[PBEsol] TiNb2CN2 [Imm2], +0.75% uniaxial strain along [001]: theoretical energy band gap = 0.00 eV
[SevenNet-0 (machine-learned potential)] Cs2SnCdI6 [P4/m], +1.5% biaxial strain in the (100) plane: atomic volume = 47.2 Å³/atom
[LDA] face-centered cubic silver: electronic DOS in a window of about ±0.2 eV centered on the Fermi energy = 0.256 states/eV per atom, average electron speed at the Fermi level = 14.37 10⁵ m/s, Voigt–Reuss–Hill shear modulus = 39.65 GPa, modulus of elasticity (Hill average) = 108.6 GPa, elastic stiffness c11 = 167.4 GPa, elastic stiffness c12 = 125.1 GPa; vs expt.: shear modulus 29 GPa (fcc), Young's modulus 82.7 GPa (isotropic), C11 119 GPa (single crystal), C12 92 GPa (fcc)
[PBEsol] GeSi2 [P-3m1], +2.4% biaxial strain in the (0001) plane (remark: without LO-TO splitting): highest phonon wavenumber at q = 0 (without LO–TO splitting) = 481 cm⁻¹